First-principles data

compound & space group & case & theory & remark & result \\
\hline
ZrPtPd$_2$ & P4/mmm, no. 123 & neutral antisite palladium on the zirconium sublattice (Pd$_{\mathrm{Zr}}$), 32-site supercell, all Δμ = 0 relative to the elemental phases & HSE06 & doubtful: it includes the strain energy of another functional's geometry & formation energy E$_f$ 3.0 eV \\
Ti$_{10}$Si$_7$ & P-31m, no. 162 & neutral interstitial oxygen (O$_{\mathrm{i}}$), periodic cell with 34 atoms & r²SCAN-L & - & density of electronic states g(E) within roughly 0.4 eV on either side of the Fermi level 0.624 states/eV per atom \\